Computed values

Formula  Space group  System  Functional  Remark  Result
the reaction AlH(CH3)2* → Al(CH3)2* + H* on Al-terminated Al3Ti(110) precovered with 10.0 Cl per nm²  -  1.4 nm² cell  r²SCAN+rVV10//rev-vdW-DF2  the same calculation in rev-vdW-DF2 missed its lab check on clean surfaces' barriers; the surface itself rearranges; the layer rearranges into a lower form than its reference; an adsorbed state may be short-lived; the layer has a lower arrangement that the search missed; the barrier may be far too high, as the path may not begin at the reactant's lowest pose; the saddle has no imaginary mode on a rigid slab; may include a further rebuilding of the surface  reverse activation energy relative to the separately adsorbed products 1.18 eV
Cl-adsorbed Pd(111) (θ = 5.1 Cl/nm², initially adsorbate-free surface)  -  reaction HCl(g) → Cl(surface) + 1/2 H2(g), cell area 0.79 nm²  rev-vdW-DF2//r²SCAN+rVV10  r2SCAN+rVV10 missed its lab check; its electronic state is in doubt; r2SCAN+rVV10's magnetism here may be an artefact  mean reaction energy between zero coverage and this coverage -0.92 eV
MoOCl4* → MoCl4* + O* on Mo(321) already carrying 10.8 × 10¹⁴ NH/cm²  -  A = 1.11 nm²  harmonic transition-state theory on rev-vdW-DF2  this method missed its lab check on clean surfaces' barriers; the layer rearranges into a higher form than its reference, and a lower one may exist; a pose with a barely broken bond is lower; an adsorbed state may be short-lived; only an estimate, as no saddle converged; may be too fast, as any rise to the separated fragments isn't counted  200 °C forward rate constant, log10(k/s⁻¹) 5.8; 300 °C forward rate constant, log10(k/s⁻¹) 7.0; 400 °C forward rate constant, log10(k/s⁻¹) 7.8
fluorinated wurtzite ZnO(10-10), with 11.9 F per nm²  -  surface Zn atom (bonded to 2 F and O, and to 2 F of the adsorbate; 2.6 Å below the adsorbate-free surface's top heavy atom) beside reacted MoF6 (split into F5MoO (with O from the slab, on Zn) and F (on Zn)), coverage 0.75 per nm²  PBEsol ΔSCF on r²SCAN+rVV10 geometries  its lab check passed, but had no case like this; the surface is metastable, as it has a lower form; its calibration, in a metal, may not carry over; other products may be lower  Zn 2p3/2 binding energy (referenced to the vacuum level of the adsorbate-free surface, calibrated to one measured line) 1028.54 eV
reaction PtCl2(CO)2* + Si* → PtCl(CO)2* + SiCl* on Si-terminated PtSi(011) (axes b < a < c) precovered with 15.8 Si per nm²  -  A = 1.58 nm²  harmonic transition-state theory on rev-vdW-DF2  this method missed its lab check on clean surfaces' barriers; the surface itself rearranges; an adsorbed state may be short-lived; the search may have missed a lower arrangement of the layer; a lower path, on which other bonds change too, may exist; the barrier may be too low, as DFT didn't follow the whole path; DFT didn't follow the whole path; may be too fast, as any rise to the separated fragments isn't counted; further bonds break past the saddle  log10 of the forward rate coefficient in s⁻¹ per surface site at 200 °C, for unit coverages of the reactants 1.8; log10 of the forward rate coefficient in s⁻¹ per surface site at 300 °C, for unit coverages of the reactants 3.8; log10 of the forward rate coefficient in s⁻¹ per surface site at 400 °C, for unit coverages of the reactants 5.2
HfO2  Pca21  Ti on Hf's site next to interstitial H, charge 0, spin 1/2, about C1 symmetry, nucleus: O with 1 Ti at 2.08 Å and 3 Hf at 2.12 to 2.22 Å, 2.08 Å from the atom with the most spin  r²SCAN on HSE06 geometries  the electron may be partly the host's own; in a test radical the isotropic part was over 25% off the all-electron value  ¹⁷O Fermi contact term 0.75 MHz; ¹⁷O dipolar hyperfine coupling T (A∥ = a_iso + 2T) -2.47 MHz
AlGa7As8  F-43m  Ba-on-Ga substitution (Ba(Ga)), ordered alloy, 24g site, 4 As nearest neighbours at a mean 2.46 Å, elemental reservoirs  r²SCAN with HSE06 band edges  not converged with the cell's size; not checked against measurements  E_form (EF at midgap) 1.48 eV; most stable charge state with the Fermi level at midgap -1 e
zinc blende SiGe  F-43m  vacancy–Sn defect pair (V(Si)–Sn(Ge)), an ordered alloy, charge +1, spin 1/2, about Cs symmetry, nucleus: Si with 3 Ge at 2.39 to 2.44 Å and 1 Sn at 2.71 Å, 4.37 Å from the atom with the most spin, mean of 2 alike  PBEsol on HSE06 geometries  sensitive to the k-mesh; rough, as it's sensitive to the k-mesh; the isotropic part lacks core polarization  ²⁹Si isotropic hyperfine coupling constant -6.15 MHz; ²⁹Si anisotropic hyperfine parameter b (with A∥ = a + 2b) -1.69 MHz
α-cristobalite SiO2(101) with 4.9 single silanols per nm²  -  band of the symmetric C-H stretch of CH3 bonded to Si (3 modes per cell) at the reacting site before the step O-SiMe3* + AlMe3 → O-AlMe2* + SiMe4 (earlier: SiMe3(NMe2) binds at O-H and loses NMe2 as HNMe2), 1.6 nm² cell  DFT-PBEsol  not checked against measurements; rough, from few k-points  infrared intensity per cell, sum of the two in-plane polarizations 6.9 km/mol
thermal ALD of ScSi on Sc/Si-terminated ScSi(010) (axes c < a < b) from Sc(MeCp)3, then SiH3CH3  -  doses: 10 Pa for 2 s then 100 Pa for 10 s, with 5 s purges  a mean-field microkinetic model on r²SCAN+rVV10//rev-vdW-DF2 (worse than guessing on published processes)  this model missed its lab check; the model has no silicide that is richer in Si; growth from the precursor alone may be false; the precursor already loosens a ligand as it lands; the model has no sink for the precursor's carbon, so any that stays limits growth; no growth of ScSi, with solid SiC favoured; that may be false, as this functional puts deposition too far uphill  net growth per cycle (GPC) of Sc at 100 °C 0.00 atoms/nm²; net growth per cycle (GPC) of Sc at 200 °C 0.00 atoms/nm²; net growth per cycle (GPC) of Sc at 300 °C 0.00 atoms/nm²; net growth per cycle (GPC) of Sc at 400 °C 0.00 atoms/nm²
substitutional S on one Se site with an adjacent Se vacancy on the opposite side of free-standing monolayer 2H-WSe2  -  -  rev-vdW-DF2  -  stable charge state at midgap Fermi level 0.00 e
non-crystalline Zn2SiO4  -  reaction Si-O + H2 → Si-H + H-O of one molecule with one Si-O bond, at a representative 1.61 Å Si–O bond, with the attacked Si coordinated by 4 O, and the leaving O by 1 Si and 2 Zn at 118° and 148° to that bond  r²SCAN on r²SCAN+rVV10 geometries  barely checked against measurements; a learned potential made the glass; other bonds change too; probably about 0.2 eV too low, to judge by coupled cluster on molecules; the search is unsure in glasses with a metal; reducing the cations instead may be far more favourable; the highest of 2 saddles; the attacked bond doesn't fully break; a higher saddle may lie on the way  E(TS) − E(free molecule) − E(empty glass) 1.98 eV; activation energy relative to the molecule's lowest-energy state next to the bond 1.97 eV
the reaction Al(CH3CH(CH2)CH3)2(CH3O)* → Al(CH3CH(CH2)CH3)(CH3O)* + CH3CH(CH2)CH3* on Al-terminated D023-ZrAl3(110)  -  -  RPBE//rev-vdW-DF2  no saddle, as the path falls straight to the products; the top lies below the separated reactants or products  top of the proposed energy profile, referenced to the adsorbed reactant -0.01 eV; barrier along the proposed path, relative to the gas-phase reactant -0.65 eV
In-Ga-Zn oxide (amorphous, 1:4:1 metal atomic ratio)  -  O atom (bonded to 1 In, 2 Ga and 1 Zn; 2.93 Å from the defect) at interstitial H (charge +1; as a hydroxyl; nearest metals Ga at 2.5 Å, Ga at 2.6 Å, Ga at 2.6 Å, Ga at 3.1 Å and Ga at 3.2 Å)  DFT-r2SCAN  not checked against measurements; a learned potential made the glass; without the cell's charged background, about 0.2 eV higher per unit of positive charge; with the core hole its sign may differ  O 1s XPS binding energy shift (initial-state approximation) referenced to the mean of all O sites in the defect-free film -0.06 eV; O 1s binding energy shift without final-state effects, relative to the same atom in the absence of the defect -0.03 eV
MeOH adsorbed on bare Ge(111), with adatoms and rest atoms (2×2)  -  adsorbed without dissociation, 0.60/nm²  r²SCAN+rVV10  -  shortest adsorbate-surface O(ads)···Ge(surf) contact (non-bonded) 2.62 angstrom; largest change in d(O–H) from the free to the adsorbed molecule 0.013 angstrom; largest change in d(C–O) from the free to the adsorbed molecule 0.008 angstrom; largest change in d(C–H) from the free to the adsorbed molecule -0.003 angstrom
interstitial O near SiO2-covered polar faces of GaN  -  0.2 Å into the GaN from interface 1, the Ga face, (0001), of GaN against SiO2, bonded to 2 Ga + 1 N at charge +2, bonded to 3 Ga at charge -2  DFT-r2SCAN  one site in one model; a metastable level in HSE06; the same calculation in HSE06 missed its lab check  ε(0/-1) − E_VBM, GaN 1.60 eV; ε(-1/-2) − E_VBM, GaN 1.53 eV
Si–N bond-breaking reaction between OH⁻ and a cluster mimicking silicon nitride (Si(NH2)3-NH2) under aqueous conditions  -  1 extra explicit H2O, 1 M etchant, associative mechanism  ωB97M-V/C-PCM//B3LYP-D4  this method missed its lab check; with so few waters the separated reactants lie too high, so the etchant seems too reactive  Gibbs free energy change at 25 °C from the separated reactants to transition state 1 (Si-O bond-forming step) 49.9 kJ/mol; Gibbs free energy at 25 °C of adduct intermediate Int1 referenced to the infinitely separated reactants 21.2 kJ/mol; second-intermediate free energy referenced to the free reactants (adduct, 25 °C) 26.9 kJ/mol; relative free energy ΔG of the adduct INT3 at 25 °C with the separated reactants as reference 23.8 kJ/mol; ΔG‡ for Si-N bond cleavage via TS3 measured from the separated reactants at 25 °C 34.8 kJ/mol; Gibbs free energy change from the separated reactants to the product complex at 25 °C -38.6 kJ/mol
hydroxylated α-Al2O3(0001), with 15.3 bridging OH per nm²  -  O atom (in a molecule with no bond to the surface; bonded to C; accepting 2 H bonds from O) of intact adsorbed benzaldehyde, coverage 0.73 per nm²  r²SCAN ΔSCF on r²SCAN+rVV10 geometries  its lab check passed, but had no case like this; less sure, as electrons probably drifted into a level that the hole pulls down  O 1s binding energy (referenced to the vacuum level of the adsorbate-free surface, calibrated to one measured line) 536.29 eV; EB(O 1s) − EB(substrate O 1s) 2.05 eV; final-state component of the O 1s CLS (referenced to the substrate line) -0.09 eV
surface reaction Al(N(CH3)2)F2(ads) → Al(N(CH3)2)F(ads) + F(ads) on aluminum-terminated Ni2Al3(10-11)  -  -  harmonic transition-state theory on rev-vdW-DF2  this method missed its lab check on barriers  200 °C forward rate constant, log10(k/s⁻¹) 7.3; 300 °C forward rate constant, log10(k/s⁻¹) 8.3; 400 °C forward rate constant, log10(k/s⁻¹) 9.0; log10 of the reverse rate coefficient in s⁻¹ per surface site at 300 °C, for unit coverages of the reacting species 10.8; log10 of the reactive uptake coefficient per gas-surface collision at T = 300 °C 0.0
In-Ga-Zn oxide (amorphous, 1:2:1 metal atomic ratio)  -  O atom (bonded to 2 In and 1 Ga; 2.33 Å from the defect) at interstitial H (charge -1; as a hydroxyl; nearest metals Ga at 2.4 Å, Ga at 2.4 Å, In at 2.8 Å, Ga at 2.9 Å and Ga at 3.0 Å)  DFT-r2SCAN  such values missed their lab check; a learned potential made the glass; it may ionize in a larger cell; metals trap two of the electrons, and in HSE06 such forms are almost never as stable as charge +1; includes a lasting rearrangement of the glass; the sign means little, as η is near 1  ¹⁷O quadrupolar coupling constant C_Q 4.83 MHz; quadrupolar asymmetry parameter ηQ 0.96
O vacancy near the interface of SiO2 on Si0.5Ge0.5(001) at the in-plane lattice constant of Si  -  5.7 Å into the amorphous SiO2 from interface 1, total charge +1, reaction: Si-H-Si → Si-Si + H on a nearby anion  HISS  one path at one site in one model; not checked against measurements  ETS − EIS 2.76 eV
clean AlN(10-10) surface  -  reaction GaCl3(g) → GaCl2* + Cl* (dissociative adsorption; GaCl2 goes to the N atom and Cl to the Al atom) at two bonded surface atoms (bare Al and bare N), surface supercell of 1.23 nm²  RPBE//r²SCAN+rVV10  r2SCAN+rVV10 missed its lab check on barriers; a higher saddle may lie on the way; the saddle covers only a later part of the step; the saddle covers only part of the step; the saddle may be that of another motion  reverse activation barrier Ea(rev) 0.17 eV
bare WC(0001), ending in W  -  ordered monolayer of the amine C18H39N (R-NH2 → RNH2*, R = octadecyl), areal density 3.9 nm⁻², 2-molecule supercell  r²SCAN+rVV10 on rev-vdW-DF2 geometries  this kind of calculation missed its lab check; such changes were mostly too negative  work function shift relative to the uncoated surface -2.68 eV
SiO2/4H-SiC(11-20) interface  -  O atom (bonded to 2 Si at 1.56 to 1.65 Å with an angle of 172°; 4.4 Å from the defect's centre; 4.6 Å into the amorphous SiO2 from the interface) at an O vacancy (charge -2; 2.0 Å into the amorphous SiO2 from the interface) in a stack  DFT-HSE06  one small model of the interface; its carriers may lie in a trap of the stack's own; the defect has rebonded away from its first site  ground-state IAO charge of O -0.93 e